Calculated properties

We ran r2SCAN on Cu on Si's site near the interface of pseudomorphic Si0.75Ge0.25 on Si(001) (2.0 Å into the Si0.75Ge0.25 from interface 1, at a site bonded to 4 Si) (remark: one site in one model; shallow levels aren't counted) and found that its stable charge with the Fermi level at the VBM of Si0.75Ge0.25 is 0.00 e and its stable charge with the Fermi level at the CBM of Si0.75Ge0.25 is -2 e. We ran r2SCAN on a Si vacancy near the interface of SiO2 on Si0.75Ge0.25(110) strained to Si (6.5 Å into the Si0.75Ge0.25 from interface 2, at a site bonded to 2 Ge + 2 Si) (remark: one site in one model; shallow levels aren't counted) and found that its stable charge with the Fermi level at the VBM of Si0.75Ge0.25 is 0.00 e and its stable charge with the Fermi level at the CBM of Si0.75Ge0.25 is -1 e.